Calculated properties

[r²SCAN+rVV10] sulvanite-type copper tantalum telluride: V/N = 25.7 A^3/atom
[r²SCAN+rVV10] MgSnBi2 in I-42d, tetragonal: V/N = 37.1 A^3/atom
[r2SCAN] BaAl3Si in I4mm: net spin moment = 0.00 μB/atom
[r2SCAN] lithium gallium selenide in Pna21, orthorhombic, (010) surface: surface energy = 0.41 J/m²
[r2SCAN] TlCuHfS3 in Cmcm, orthorhombic: V/N = 21.5 A^3/atom
[r2SCAN] CoPtSn4 in P4/mmm: calculated bandgap energy = 0.00 eV
[r²SCAN with the coupling to phonons] Mo7Tc in P4/mmm, tetragonal: r2SCAN Sommerfeld coefficient = 31.74 mJ/(mol K²)
[phonons alone in PBEsol, at 300 K] La2Pd2In in P4/mbm, tetragonal: electron λ_mfp(300 K) = 3.8 nm